Calculated properties

DFT-r2SCAN predicts that the (203) surface of TaIr4Si [P21/m] has a work function of 5.21 eV.